| Formula | System | Functional | Remark | Result |
|---|---|---|---|---|
| the aqueous cleavage of the Si-O bond of Si(CH3)3-OSiH3 (a cluster model of a low-k organosilicate) by water | 3 further explicit waters, in pure water, direct path with no adduct | DLPNO-CCSD(T)/CBS//B3LYP-D4 plus ωB97M-V/SMD solvation | this method missed its lab check; the change with temperature is unreliable | log10 of the Eyring rate per bond in s⁻¹ (80 °C, in pure water) -12.6; log10 of the Eyring rate per bond in s⁻¹ (160 °C, in pure water) -9.4 |
| the aqueous oxidation of the Si-Si bond of SiH(OSiH3)(SiH3)-SiH3 (a cluster model of silicon's native oxide) by peracetic acid | 3 further explicit waters, etchant at 1 mol/L, multistep oxidation | ωB97M-V/C-PCM//B3LYP-D4 | this method missed its lab check; the change with temperature is unreliable | log10 of the Eyring rate per bond in s⁻¹ (80 °C, 1 mol/L of etchant) -4.1 |
| HF-induced scission of the Ge–O linkage of GeH3-OH in the aqueous phase | extra explicit waters: 3, etchant: 1 M, mechanism: associative | DLPNO-CCSD(T)/CBS//B3LYP-D4 plus ωB97M-V/SMD solvation | this method missed its lab check; the change with temperature is unreliable | log10 of the Eyring rate per bond in s⁻¹ (80 °C, 1 mol/L of etchant) -0.9 |
| F⁻-induced Si–N bond scission in Si(NHSiH3)(NH2)2-NH2 (a cluster representing silicon nitride) in water | extra explicit waters: 3, etchant: 1 M, mechanism: associative | PBE0-D3(BJ)/SMD//B3LYP-D4 | this method missed its lab check; the change with temperature is unreliable; ωB97M-V's Si-N barriers are far below those from measured etch rates | log10 of the Eyring rate per bond in s⁻¹ (80 °C, 1 mol/L of etchant) 0.6 |
| the aqueous cleavage of the Si-C bond of SiF3-CH3 (a cluster model of a low-k organosilicate) by acid hydrolysis with H3O⁺ | 3 further explicit waters, etchant at 1 mol/L, associative path | PBE0-D3(BJ)/SMD//B3LYP-D4 | this method missed its lab check; the change with temperature is unreliable; probably too high, as the hydronium must stay beside the bond | log10 of the Eyring rate per bond in s⁻¹ (80 °C, 1 mol/L of etchant) -15.2; log10 of the Eyring rate per bond in s⁻¹ (160 °C, 1 mol/L of etchant) -12.0 |
| SiF3-OGe(OH)3 + OH⁻ reaction (aqueous, Si-O cleavage, SiGe oxide cluster model) | extra explicit waters: 3, etchant: 1 M, mechanism: associative | r²SCAN-D4/SMD//B3LYP-D4 | this method missed its lab check; the change with temperature is unreliable | log10 of the Eyring rate per bond in s⁻¹ (80 °C, 1 mol/L of etchant) 3.3 |
| the aqueous cleavage of the Zr-O bond of ZrF3-OZr(OH)3 (a cluster model of ZrO2) by HF with H3O⁺ | 3 further explicit waters, etchant at 1 mol/L, its parts already together, a path on which the metal first binds the new group | r²SCAN-D4/SMD//B3LYP-D4 | this method missed its lab check; the change with temperature is unreliable; the metal has fewer neighbors than in many solids, so may react far more easily than its film; the metal may hold too few waters; ωB97M-V's barriers on metals are below measured ones; forms with a further bridge, which can be much lower, were left out | log10 of the Eyring rate per bond in s⁻¹ (80 °C, 1 mol/L of preassociated etchant) 4.8 |
| acetic acid-induced Ge–O scission in Ge(OH)3-OGe(OH)3 (a cluster mimicking GeO2) in aqueous medium | extra explicit waters: 3, etchant: 1 M, mechanism: associative | ωB97M-V/C-PCM//B3LYP-D4 | this method missed its lab check; the change with temperature is unreliable | log10 of the Eyring rate per bond in s⁻¹ (80 °C, 1 mol/L of etchant) 2.1 |
| Si–O hydrolysis (cluster: Si(OSiH3)2(OH)-OSiH3, model for: SiO2, reagent and solvent: water) | in neat water with 3 additional explicit waters, associative route | r²SCAN-D4/SMD//B3LYP-D4 | this method missed its lab check; the change with temperature is unreliable | log10 of the Eyring rate per bond in s⁻¹ (80 °C, in pure water) 0.7; log10 of the Eyring rate per bond in s⁻¹ (160 °C, in pure water) 1.2 |
| aqueous SiH(NH2)2-NHSiH3 + HF2⁻ reaction (Si–N cleavage, cluster model of hydrogen-rich nitride or polysilazane) | extra explicit waters: 3, etchant: 1 M, mechanism: associative | ωB97M-V/C-PCM//B3LYP-D4 | this method missed its lab check; the change with temperature is unreliable; probably overstates the barrier, as another protonated group would leave first; ωB97M-V's Si-N barriers are far below those from measured etch rates | log10 of the Eyring rate per bond in s⁻¹ (80 °C, 1 mol/L of etchant) 3.0 |
| aqueous cleavage of the Sn-O bond of Sn(OH)3-OZn(OH)(H2O)2 (a cluster model of an oxide of In, Ga, Zn or Sn, such as IGZO or ITO) by HF | 3 additional explicit water molecules, 1 M etchant, pathway in which the metal first binds the incoming group | ωB97M-V/C-PCM//B3LYP-D4 | this method missed its lab check; the change with temperature is unreliable; the metal has fewer neighbors than in many solids, so may react far more easily than its film; the metal may hold too few waters; ωB97M-V's barriers on metals are below measured ones; forms with a further bridge, which can be much lower, were left out | log10 of the Eyring rate per bond in s⁻¹ (80 °C, 1 mol/L of etchant) 2.3 |
| the aqueous cleavage of the Ge-O bond of GeH2(SiH3)-OH (a cluster model of SiGe) by H2O2 (keeping its O-O bond) | 3 further explicit waters, etchant at 1 mol/L, associative path | ωB97M-V/C-PCM//B3LYP-D4 | this method missed its lab check; the change with temperature is unreliable | log10 of the Eyring rate per bond in s⁻¹ (80 °C, 1 mol/L of etchant) -3.0 |